Simulation summary

| compound | symmetry | system | theory | remark | result |
|---|---|---|---|---|---|
| 4H-SiC | P63mc | Mg on Si's site next to vanadium (V, which isn't a vacancy) on Si's site, 4H polytype, charge -2, spin 1/2, on the quasi-cubic site of Si and the quasi-cubic site of Si, about C1 symmetry, nucleus: Si with 4 C at 1.81 to 1.91 Å, 3.1 Å from the atom with the most spin | r²SCAN on HSE06 geometries | - | net spin on the atom (in its Voronoi cell) 0.009 electrons |
| hexagonal La2O3 | #164 | F(O)-Al(La) pair, charge 0, spin 1/2, on the O site with 6 La at a mean 2.73 Å, about C1 symmetry, nucleus: La with 7 O at 2.41 to 2.97 Å, 3.76 Å from the atom with the most spin | HSE06 | the cell is far too small for this state | net spin on the atom (in its Voronoi cell) 0.112 electrons; net s spin on the atom (in its PAW sphere) 0.001 electrons; net p spin on the atom (in its PAW sphere) 0.005 electrons; net d spin on the atom (in its PAW sphere) 0.042 electrons; net f spin on the atom (in its PAW sphere) 0.010 electrons |
| wurtzite AlN | #186 | S(N)-Mg(Al) pair, charge +1, spin 1/2, about Cs symmetry, nucleus: S with 3 Al at 2.19 to 2.22 Å and 1 Mg at 2.35 Å, part of the defect, 3.16 Å from the atom with the most spin | HSE06 | - | net spin on the atom (in its Voronoi cell) 0.052 electrons; net s spin on the atom (in its PAW sphere) 0.003 electrons; net p spin on the atom (in its PAW sphere) 0.038 electrons |
| hafnon (HfSiO4) | - | point defect Fe(Hf), charge 0, spin 3, about C1 symmetry, nucleus: Hf with 8 O at 2.07 to 2.29 Å, 3.83 Å from the atom with the most spin | DD-PBE0 on HSE06 geometries | the ground state is unsure | net spin on the atom (in its Voronoi cell) -0.011 electrons |
| corundum (Al2O3) | - | Si(Al)-Mg(Al) pair, charge -1, spin 1/2, about C1 symmetry, nucleus: Si with 3 O at 1.69 to 1.74 Å, part of the defect and with the most spin | HSE06 | this charge is never the stable one | net spin on the atom (in its Voronoi cell) 0.516 electrons; net s spin on the atom (in its PAW sphere) 0.254 electrons; net p spin on the atom (in its PAW sphere) 0.141 electrons; net d spin on the atom (in its PAW sphere) 0.007 electrons |
| HfO2 | #29 | point defect Ta(Hf), charge -2, spin 1/2, about C1 symmetry, nucleus: Ta with 6 O at 2.06 to 2.37 Å, part of the defect and with the most spin | HSE06 | this charge is never the stable one; the electron may be partly the host's own | net spin on the atom (in its Voronoi cell) 0.641 electrons; net s spin on the atom (in its PAW sphere) 0.108 electrons; net p spin on the atom (in its PAW sphere) 0.001 electrons; net d spin on the atom (in its PAW sphere) 0.586 electrons; net f spin on the atom (in its PAW sphere) 0.001 electrons |
| monoclinic ZrO2 | #14 | Y(Zr)-F(O) pair, charge +1, spin 1/2, on the O site with 3 Zr at a mean 2.09 Å, about C1 symmetry, nucleus: Y with 6 O at 2.17 to 2.40 Å and 1 F at 2.23 Å, part of the defect, 2.4 Å from the atom with the most spin | PBEsol on HSE06 geometries | - | net spin on the atom (in its Voronoi cell) -0.001 electrons |
| rutile SnO2 | P42/mnm | Cr on Sn's site, charge +2, spin 1, about C2v symmetry, nucleus: Sn with 6 O at 2.05 to 2.16 Å, 3.73 Å from the atom with the most spin, mean of 4 alike | HSE06 | - | net spin on the atom (in its Voronoi cell) 0.002 electrons; net s spin on the atom (in its PAW sphere) 0.001 electrons; net p spin on the atom (in its PAW sphere) 0.001 electrons |
| cubic GaP | - | Si(Ga)-Si(Ga) pair, charge +1, spin 1/2, about C2v symmetry, nucleus: Ga with 4 P at 2.35 to 2.37 Å, 7.66 Å from the atom with the most spin, mean of 2 alike | HSE06 | - | net spin on the atom (in its Voronoi cell) 0.015 electrons; net s spin on the atom (in its PAW sphere) 0.005 electrons; net p spin on the atom (in its PAW sphere) 0.005 electrons; net d spin on the atom (in its PAW sphere) 0.002 electrons |
| cubic Y2O3 | Ia-3 | Sc on Y's site, charge +1, spin 1/2, on the Y site with 6 O at a mean 2.28 Å, about C1 symmetry, nucleus: Y with 6 O at 2.16 to 2.64 Å, 2.64 Å from the atom with the most spin | r²SCAN on HSE06 geometries | - | net spin on the atom (in its Voronoi cell) -0.003 electrons |
| diamond cubic Si | #227 | Zn(Si)-Se(Si) pair, charge +1, spin 1/2, about Cs symmetry, nucleus: Si with 1 Zn at 2.33 Å and 3 Si at 2.33 to 2.34 Å, 4.0 Å from the atom with the most spin | DD-PBE0 on HSE06 geometries | probably depends on the cell's size | net spin on the atom (in its Voronoi cell) 0.008 electrons |
| C | #227 | S(C)-Mg(C) pair, charge +1, spin 1/2, about C3v symmetry, nucleus: C with 4 C at 1.54 to 1.57 Å, 2.55 Å from the atom with the most spin, mean of 3 alike | r²SCAN on HSE06 geometries | - | net spin on the atom (in its Voronoi cell) 0.007 electrons |
| beta-Ga2O3 | - | S(O)-Mg(Ga) pair, charge 0, spin 1/2, on the O site with 3 Ga at a mean 1.91 Å and the Ga site with 6 O at a mean 2.00 Å, about C1 symmetry, nucleus: O with 3 Ga at 1.86 to 2.03 Å and 1 Mg at 2.14 Å, 2.98 Å from the atom with the most spin | r²SCAN on HSE06 geometries | this charge is never the stable one | net spin on the atom (in its Voronoi cell) 0.021 electrons |
| ordered Hf0.5Zr0.5O2 | #7 | point defect Y(Zr), polar orthorhombic phase, Hf and Zr in alternate (001) planes, charge +1, spin 1, about C1 symmetry, nucleus: Y with 8 O at 2.14 to 3.04 Å, part of the defect, 2.38 Å from the atom with the most spin | PBEsol on HSE06 geometries | a lower, rearranged state exists | net spin on the atom (in its Voronoi cell) -0.004 electrons |
| alpha-Ge | - | Va(Ge)-N(Ge) pair, at the measured lattice, charge 0, spin 1/2, about Cs symmetry, nucleus: Ge with 3 Ge at 2.45 to 2.47 Å, with the most spin | r²SCAN on HSE06 geometries | probably depends on the cell's size; sensitive to the k-mesh | net spin on the atom (in its Voronoi cell) 0.319 electrons |